A Hf-for-Sc substitution (next to 3 In, 3 Sb and 2 Sc) in Sc₁₀In₃Sb₃ in P-62m (sublattice concentration 1/20) was studied in r2SCAN, where its D(E) averaged from about 0.4 eV below to about 0.4 eV above EF equals 0.744 states/eV per atom.

Within OFR2, a neutral Nb vacancy (next to 8 Nb) in Nb₅W in Cmmm (supercell of 24 atoms) is found to have a D(E) averaged from about 0.4 eV below to about 0.4 eV above EF of 1.195 states/eV per atom.